Simulation summary

the AlGaNP (112̄0) surface (space group No. 156) (7.0-Å-thick slab) was studied in PBE+D3(BJ), where its electron affinity equals 3.79 eV.